Simulation summary

Formula  Symmetry  Case  Functional  Remark  Result
Cu  Fm-3m  freestanding 1.14-nm-thick (110)-oriented thin film, 9-atomic-layer slab, ordered O adsorption on the top side at a coverage of 5.5 × 10¹⁴ atoms/cm²  DFT (r2SCAN)  -  relaxed d_1,2 (top layer = 1) 1.241 Å; relaxed d_2,3 (top layer = 1) 1.268 Å; relaxed d_3,4 (top layer = 1) 1.270 Å
WC (tungsten carbide)  P-6m2  freestanding 1.28-nm-thick (0001)-oriented thin film, 9 atomic planes, W termination on each side, ordered Cl adsorption on the top surface at 6.8 atoms nm⁻²  DFT (r2SCAN)  -  relaxed d_1,2 (top layer = 1) 1.344 Å; relaxed d_2,3 (top layer = 1) 1.457 Å; relaxed d_3,4 (top layer = 1) 1.401 Å
NbAs  I41md  free-standing 2.95 nm thick (001) film, 20 atomic layers, unlike faces with the top one Nb-terminated, with 8.3 O atoms/nm² adsorbed in an ordered layer on the top face  DFT (r2SCAN)  -  relaxed d_1,2 (top layer = 1) 1.201 Å; relaxed d_2,3 (top layer = 1) 1.913 Å; relaxed d_3,4 (top layer = 1) 0.994 Å
CoSi (cobalt silicide)  P2<sub>1</sub>3  freestanding 0.62-nm-thick (110)-oriented thin film, N = 12 layers, Si-terminated both sides, cleaved 0.58 Å above the next mixed Co/Si layer, O coverage 3.7 nm⁻² (ordered, top face only)  DFT (r2SCAN)  magnetic here, unlike the bulk, perhaps spuriously  relaxed d_1,2 (top layer = 1) 0.576 Å; relaxed d_2,3 (top layer = 1) 0.639 Å; relaxed d_3,4 (top layer = 1) 0.243 Å
Ta<sub>2</sub>Si (tantalum silicide)  I4/mcm  freestanding 0.29-nm-thick (110)-oriented thin film, atomic layers: 3, termination: Ta on Si (both surfaces), as-cut outer layer spacing: 0.75 Å  DFT (r2SCAN)  the relaxation wasn't fully converged; magnetic here, unlike the bulk, perhaps spuriously  relaxed d_1,2 (top layer = 1) 0.509 Å; relaxed d_2,3 (top layer = 1) 0.488 Å
ZrSi<sub>2</sub> (zirconium silicide)  Cmcm  freestanding 0.73-nm-thick (001)-oriented thin film, 4-layer slab  DFT (r2SCAN)  -  relaxed d_1,2 (top layer = 1) 1.760 Å; relaxed d_2,3 (top layer = 1) 1.920 Å; relaxed d_3,4 (top layer = 1) 1.760 Å
Au-Al compound AuAl<sub>2</sub>  Fm-3m  freestanding 0.35-nm-thick (111)-oriented thin film, atomic layers: 3, termination: Al on Au (both surfaces), as-cut outer layer spacing: 0.87 Å  DFT (r2SCAN)  -  relaxed d_1,2 (top layer = 1) 0.567 Å; relaxed d_2,3 (top layer = 1) 0.567 Å